Computed values

When 2H-gallium antimonide is calculated with LDA, the ΔE relative to the ZB phase is 13.05 meV atom⁻¹.
We ran RPA@r2SCAN on BP (boron phosphide) [R-3m] and found that its ΔE relative to the ZB phase is 110.4 meV atom⁻¹.
When ordered Si0.5Ge0.5 [Pmma] is calculated with MS2, the ΔE relative to the ZB phase is -16.92 meV atom⁻¹.
We ran LDA on MgSe (magnesium selenide) [R3m] and found that its ΔE relative to the ZB phase is -3.20 meV atom⁻¹.